Within MACE-MPA-0 (machine-learned potential), HfPd₂In (P4/mmm) is found to have a ΔH_f of -0.7 eV per atom.

Rh₆CoNiAl₈ (I4/mmm) (-1.5% biaxial strain in the (001) plane) was studied in HSE06 hybrid DFT, where its density of electronic states g(E) within roughly 0.4 eV on either side of the Fermi level equals 0.254 states/eV per atom, its strain energy equals 7.501 meV per atom and its ⟨σ_∥⟩ (tension positive) equals -6.279 GPa.

Within r2SCAN meta-GGA, W₇Rh₆ (R-3m) is found to have a ΔH_f of 0.1 eV per atom.

Within OFR2, AlBiTe (Cmc2₁) (remark: doubtful: it includes the strain energy of another functional's geometry) is found to have a ΔH_f of -0.1 eV per atom.

χ-WCo₃ (+1.6% biaxial strain in the (10-10) plane, other dimensions held) was studied in DFT (PBEsol) (remark: doubtful), where its strain energy equals 12.15 meV per atom.

MoAl₅ (R32) was studied in EAM (force field) (remark: doubtful: it relaxed to a cell whose proportions differ from the given one's by over 8%), where its stiffness matrix element C44 equals 12.51 GPa, its ν (Hill average) equals 0.370, its longitudinal acoustic velocity (polycrystalline average) equals 5.156 km/s, its S-wave velocity of the polycrystalline material equals 2.341 km/s and its Debye temperature Θ_D from the average sound velocity equals 304.5 K.

Within PET-OMAD-S (machine-learned potential), Cd₂SnSiAs₄ (Ama2) is found to have a ΔH_f of -0.1 eV per atom.

Ba₂Cu₂STeF₂ (P4mm) was studied in HSE06 hybrid DFT, where its computed bandgap energy equals 2.4 eV.

Within DFT (PBEsol), IrNi (I4₁/amd) is found to have a Debye temperature Θ_D from the average sound velocity of 427.6 K.

Within PET-OMAD-S+D3(BJ) (machine-learned potential), Mg₅Se₄Te (I4/m) is found to have a frequency of the lowest Γ-point optical mode (negative values denote imaginary frequencies) of 74.47 cm-1.

Within MACE-MPA-0 (machine-learned potential), Lu₃NiAl₃Ge₂ (P-62m) is found to have a ΔH_f of -0.7 eV per atom.

BeNa₂GeS₄ (I-4) (on the lattice of BeAg2GeS4) was studied in r2SCAN meta-GGA, where its E_onset (α = 10 μm⁻¹) equals 3.946 eV, its optical reflectance for 589 nm light equals 15.29 %, its real part of the complex refractive index at 589 nm equals 2.284, its extinction coefficient κ (λ = 589 nm) equals 0.000, its real part of the complex refractive index at 193 nm equals 2.432 and its extinction coefficient κ (λ = 193 nm) equals 1.407.

Mn3FeCo4 (P4/mmm) was studied in DFT (PBEsol), where its density of electronic states g(E) within roughly 0.2 eV on either side of the Fermi level equals 0.775 states/eV per atom, its electron spin polarization in an energy window around E_F equals 70.54 %, its maximum site-projected spin moment equals 2.826 μ_B, its MAE (positive for easy axis) equals -0.003 meV per atom, its magnetocrystalline anisotropy energy per unit volume (positive values favor an easy axis) equals -0.051 MJ/m³ and its local orbital moment on the most magnetic species equals 0.012 μ_B.

V₃Se₄Te₂ (P3m1) was studied in rev-vdW-DF2, where its net magnetic moment μ equals 0.3 μB per atom.

Within HSE06+D3(BJ), C₁₀H₈Br₂Cl₂N₂Pt (P-1) (at 4 GPa) (remark: without LO-TO splitting) is found to have a top zone-centre optical mode of 3265 cm-1.

MgCu₄P₂ (R-3m) (-1% uniaxial strain along [11-20]) was studied in r2SCAN meta-GGA, where its density of electronic states g(E) within roughly 0.2 eV on either side of the Fermi level equals 0.136 states/eV per atom, its strain energy equals 0.252 meV per atom and its uniaxial stress (+ tensile, − compressive) equals -0.704 GPa.

Within vdW-DF-cx, CsFeF₆ (R-3) is found to have a net magnetic moment μ of 0.4 μB per atom.

K₂ZrTaO₆ (Fm-3m) was studied in DFT-LDA, where its density of electronic states g(E) within roughly 0.2 eV on either side of the Fermi level equals 0.500 states/eV per atom.

Within PET-MAD-S 1.6 (machine-learned potential), BiNbO₄ (I4₁/amd) is found to have a bulk modulus B_0 of 114 GPa.

Mg2AgGaSeS3 (Cm) was studied in GW (G0W0@HSE06), where its computed bandgap energy equals 3.6 eV.

Zr₅N₄ (R-3m) (at 10 GPa) was studied in HLE17, where its density of electronic states g(E) within roughly 0.2 eV on either side of the Fermi level equals 0.477 states/eV per atom.

Mn₂Pt₅Co (P3m1) (+3% biaxial strain in the (0001) plane) was studied in DFT (PBEsol), where its density of electronic states g(E) within roughly 0.2 eV on either side of the Fermi level equals 1.212 states/eV per atom, its electron spin polarization in an energy window around E_F equals 25.39 %, its maximum site-projected spin moment equals 3.638 μ_B and its ⟨σ_∥⟩ (tension positive) equals 8.377 GPa.

Within rVV10, Ti₇Bi (I4/mmm) is found to have a density of electronic states g(E) within roughly 0.2 eV on either side of the Fermi level of 1.386 states/eV per atom.

NbPt₃S₈ (P-3m1) (+3.6% biaxial strain in the (0001) plane, other dimensions held) was studied in v2-sregTM, where its density of electronic states g(E) within roughly 0.4 eV on either side of the Fermi level equals 0.228 states/eV per atom.

MoNiAg2Al6 (Amm2) (-2% uniaxial strain along [100]) was studied in HSE06 hybrid DFT, where its computed bandgap energy equals 0.0 eV.

Within DFT (PBEsol), LaCu₂AsP (Cmmm) is found to have a ΔH_f of -0.7 eV per atom.

Within r2SCAN meta-GGA, ilmenite-type CdSnO₃ is found to have a computed bandgap energy of 1.8 eV. Experiment gives it a band gap of 3.07 eV (ilmenite).

Within PET-OMAD-S (machine-learned potential), SrLaCuS₃ (Cmcm) (-0.8% uniaxial strain along [010]) is found to have a cell volume per atom of 23 A^3/atom.

TaHfW₂ (Fm-3m) was studied in PET-MAD-S 1.6 (machine-learned potential), where its cell volume per atom equals 18 A^3/atom.

Within r2SCAN meta-GGA, Co₂InGe (Fm-3m) is found to have a net magnetic moment μ of 0.4 μB per atom.

Ti2CrCN2 (Fmm2) was studied in PET-OMat-S (machine-learned potential), where its cell volume per atom equals 10 A^3/atom.

MnCo4Te6 (R-3) (-1% biaxial strain in the (0001) plane) was studied in r2SCAN meta-GGA (remark: not the ground state), where its density of electronic states g(E) within roughly 0.4 eV on either side of the Fermi level equals 0.411 states/eV per atom, its electron spin polarization in an energy window around E_F equals 43.16 % and its maximum site-projected spin moment equals 4.042 μ_B.